Calculations on NbIr8 (I4/mmm, no. 139) with hybrid DFT (HSE06) yield a DOS within ~0.4 eV of E_F of 0.698 states/eV per atom.

Calculations on the point defect Ti_Ba (9-fold site) in orthorhombic BaSi2 (1 in 8) with r2SCAN+SOC yield a total spin magnetic moment of the cell of 1.997 Bohr magnetons, a max. atomic spin moment m_s of 1.524 Bohr magnetons and a max. abs. orbital moment on a single atom of 0.029 Bohr magnetons.

Calculations on In3GaAl2P6 (C222, no. 21) with hybrid DFT (HSE06) yield a cell length a of 5.665 Å, a b lattice parameter of 17.01 Å, a unit cell dimension c of 5.694 Å, a density of 3.958 g/cc, a mean NN distance of 2.424 Å and an average distance between Al and its 4 nearest neighbours of 2.388 Å.

Calculations on Ti3Ir2NiGa3 (P-62m) with MVS yield a DOS within ~0.4 eV of E_F of 0.346 states/eV per atom.

With r2SCAN+rVV10, we obtain for Ti substituting for V in V2CdCl6 (C2/m) (1 in 6) (remark: not the ground state) a substitutional energy of -0.22 eV.

With DD-r2SCANH, we obtain for the point defect I_Cl (site 2 of 2) in Cu2SnCl6 (R3, no. 146) (1 in 24) a calculated HOMO-LUMO energy gap ΔE_HL of 2.732 eV.

Calculations on V3PtN (C2/m, no. 12) with BEEF-vdW (remark: doubtful: it includes the strain energy of another functional's geometry) yield a formation enthalpy of -0.68 eV/atom.

Calculations on the (110) surface of Hf5Pd3 (P4/mmm) (9.1 Å film) with MVS yield a vacuum work function of 3.88 eV.

With DFT-PBEsol, we obtain for ordered Sc2SiTe0.25Se0.75 (R-3m, no. 166) an elastic stiffness coefficient c44 of 65.90 GPa, a highest Γ-point phonon frequency of the simulation cell of 361.3 cm-1, an energy of mixing ΔE_mix (reference states: Sc2SiTe and Sc2SiSe, both in space group R-3m) of 13.49 meV atom⁻¹, a Poisson's ratio (Hill) of 0.276, a polycrystalline P-wave velocity of 5.655 km/s and a polycrystalline shear wave velocity of 3.145 km/s.

With MACE-MPA-0 (machine-learned potential), we obtain for the (001) surface of Na3BrI2 (Immm) (13.3 Å film) a surface energy per unit area of 0.19 J/m².

With HISS+SOC, we obtain for the (001) surface of BaMgO2 (Pnma) (18.0 Å film) a calculated energy gap of 4.89 eV.

Calculations on a two-dimensional (2D) nanosheet of ordered InSe0.75S0.25 (Pm, no. 6) (2 layers) with SCAN+rVV10 (remark: doubtful) yield an ionization potential (IP) of 5.90 eV.

With hybrid DFT (HSE06), we obtain for the Sr2BiI(11-20) surface (R-3m, no. 166) (7.3 Å film) an ionization potential (IP) of 3.69 eV.

With OFR2, we obtain for the MgGa2Te4(1 0 1) surface (I-42m, no. 121) (16.1 Å film) (remark: doubtful: it includes the strain energy of another functional's geometry) a surface energy per unit area of 0.35 J/m².

With HSE12s, we obtain for a thin film exposing the (100) face of ZrAu2 (about 7 Å thick, with Cu for the outermost Au) a DOS within ~0.2 eV of E_F of 0.409 states/eV per atom, a spin polarization ratio near the Fermi energy of 44.22 % and a max. atomic spin moment m_s of 0.623 Bohr magnetons.

With hybrid DFT (HSE06), we obtain for the point defect Cu_Ge in MnGaGe (P4/nmm, no. 129) (1 in 8) (remark: doubtful: it includes the strain energy of another functional's geometry) a substitutional energy of 0.18 eV.